Simulation summary

Compound  Space group  Method  Absorption cross section per unit volume of a small sphere in water from 400 to 700 nm [μm²/μm³]  Absorption cross section per unit volume of a small sphere in water from 700 to 1350 nm [μm²/μm³]
HfPd₁₄Zn  P4/mmm  r²SCAN  16  3.9
AuHoIn  P-62m  r²SCAN  15  3.5
Al₃YZn  I4mm  r²SCAN  10  4.3
Ta2S3  P21/m  r²SCAN  12  7.2
AgAl₄Pd₃Sr₂  P-4m2  r²SCAN  35  3.9
AuCo₂Ta₂  P4/mbm  r²SCAN  8.9  4.6
As₂Hf₇Sb₂  Imm2  r²SCAN  14  5.2
Sn₂SrZn₂  I4/mmm  r²SCAN  13  3.3
AsBNb₂  P6₃/mmc  r²SCAN  11  4.8
AuHfIrSc  P4mm  r²SCAN  23  5.5
BCCoPu  P4/nmm  r²SCAN  16  4.6
Sc₂Zr  Cmcm  r²SCAN  15  4.9
MnP-type MoAs  Pnma  r²SCAN  12  4.6
CaYRh2As2  P-3m1  r²SCAN  29  4.4
GaRu₄V₃  Pmmm  r²SCAN  7.0  2.6
Ba2Ta5O9  P4/mmm  r²SCAN  20  11